DFT results

Cs4AgAu3 (No. 25) | r2SCAN | Ag 4d projected DOS at the Fermi level (states/eV per Ag atom) 0.001 | Au 5d projected DOS at the Fermi level (states/eV per Au atom) 0.001